DFT results

compound & symmetry & case & method & result \\
\hline
Zr$_3$GeSi & C2/m & - & HSE06 & density of states within about 0.4 eV of the Fermi level 0.588 states/eV per atom \\
Al$_3$Pt$_5$ & Pbam & Ni atom occupying an Al lattice site (next to 2 Al and 10 Pt), 1 of 12 replaced & r2SCAN & lattice constant a 5.415 Å; lattice constant b 10.72 Å; lattice constant c 3.977 Å; mean distance from the doped site to its 12 nearest neighbours 2.741 Å; change in volume per atom -0.649 % \\
Ba2SeTe & Pmmn & Cl substituting for Se, 1 in 8 & HSE06 & calculated widest gap near the Fermi level 2.322 eV; calculated gap between filled and empty levels 0.000 eV \\
AlHf$_4$C$_2$Se & P$\bar{6}$m2 & Br atom occupying a Se lattice site, 1 of 4 replaced & OFR2 & density of states within about 0.4 eV of the Fermi level 0.261 states/eV per atom \\